1. PtPdSi2 in Pmc21, +2% [001] uniaxial strain, lateral dimensions fixed: r2SCAN meta-GGA mean distance to the nearest neighbour 2.438 Å, shortest distance from Pd to its first shell of neighbours 2.450 Å, longest distance from Pd to its first shell of neighbours 2.936 Å
2. perovskite KZnF3 in Pm-3m, -2.25% [001] uniaxial strain, lateral dimensions fixed: r2SCAN meta-GGA mean distance to the nearest neighbour 2.168 Å, shortest distance from Zn to its first shell of neighbours 1.980 Å, longest distance from Zn to its first shell of neighbours 2.025 Å
3. CuPt-ordered GaAs0.5Sb0.5: DFT (PBE) mean distance to the nearest neighbour 2.549 Å, lattice constant a 4.240 Å, lattice constant c 20.78 Å, mean distance from the Ga site to its 4 nearest neighbours 2.598 Å
4. YGaTl in P-62m, using the YGaSn cell parameters: DFT (PBEsol) mean distance to the nearest neighbour 2.836 Å, mean distance from the Tl site to its 4 nearest neighbours 2.833 Å
5. LaSnAlTiO6 in F-43m, +2% uniaxial strain along [111]: DFT (PBE) (remark: doubtful: the cell's symmetry or starting geometry may have kept it from a lower structure) mean distance to the nearest neighbour 2.087 Å, shortest distance from Al to its first shell of neighbours 1.921 Å, longest distance from Al to its first shell of neighbours 1.922 Å, mean transverse strain -0.463 %
6. WO3 in Pbca, +2% [001] uniaxial strain, lateral dimensions fixed: DFT (PBE) mean distance to the nearest neighbour 1.824 Å, shortest distance from O to its first shell of neighbours 1.792 Å, longest distance from O to its first shell of neighbours 1.920 Å
7. Co3PdGeSi3 in Pm, using the Pt3PdGeSi3 cell parameters: DFT (PBEsol) mean distance to the nearest neighbour 2.383 Å, mean distance from the Co site to its 10 nearest neighbours 2.670 Å
8. ordered MoS1.5Se0.5 in P-3m1, [1-100]–[11-20] shear strain: +1.5%: PBE+D3(BJ) mean distance to the nearest neighbour 2.416 Å, shortest distance from Mo to its first shell of neighbours 2.393 Å, longest distance from Mo to its first shell of neighbours 2.521 Å
9. La2ScAlO6 in R-3, using the Y2ScAlO6 cell parameters: DFT (PBEsol) mean distance to the nearest neighbour 1.988 Å, mean distance from the La site to its 6 nearest neighbours 2.525 Å
10. NiMo2 in P-3m1, using the NiAl2 cell parameters: DFT (PBEsol) mean distance to the nearest neighbour 2.501 Å, mean distance from the Mo site to its 3 nearest neighbours 2.501 Å
11. PbZrBr6, sheet, -1.5% biaxial strain in its plane: r2SCAN meta-GGA mean distance to the nearest neighbour 2.687 Å, height between the outermost atoms 3.115 Å, shortest distance from Pb to its first shell of neighbours 3.004 Å, longest distance from Pb to its first shell of neighbours 3.004 Å
12. ordered GaTe0.5Se0.5, sheet, -1% uniaxial strain along the shortest lattice vector: DFT (PBE) mean distance to the nearest neighbour 2.533 Å, height between the outermost atoms 4.925 Å, shortest distance from Se to its first shell of neighbours 2.540 Å, longest distance from Se to its first shell of neighbours 2.551 Å, transverse strain in the plane 0.204 %
13. Fe2CoPd in Amm2, on the lattice of Fe2CoNi: DFT (PBE) mean distance to the nearest neighbour 2.431 Å, mean distance from the Pd site to its 12 nearest neighbours 2.555 Å
14. WTeCrO9 in P3m1, using the WTeMoO9 cell parameters: DFT (PBE) (remark: doubtful) mean distance to the nearest neighbour 1.798 Å, mean distance from the Cr site to its 6 nearest neighbours 1.861 Å
15. ZnGeN2 in Pna21, on the lattice of ZnSiN2: DFT (PBE) mean distance to the nearest neighbour 1.860 Å, mean distance from the Ge site to its 4 nearest neighbours 1.828 Å
16. Ba2LaNbO6 in C2/m, -3% biaxial (001) strain at constant perpendicular cell length: DFT (PBEsol) mean distance to the nearest neighbour 2.138 Å, shortest distance from O to its first shell of neighbours 1.971 Å, longest distance from O to its first shell of neighbours 1.976 Å